compound  symmetry  system  functional  remark  isotropic component of the boron-11 hyperfine interaction [MHz]  A_dip(¹¹B) (A∥ = A_iso + 2A_dip) [MHz]
h-boron nitride  #194  Be-on-B substitution next to a Be-on-B substitution, at the measured lattice, charge -1, spin 1/2, about C2 symmetry, nucleus: B with 3 N at 1.41 to 1.44 Å, 1.41 Å from the atom with the most spin  r2SCAN on HSE06 geometries  in a test radical the isotropic part was over 25% off the all-electron value  -27.0  3.10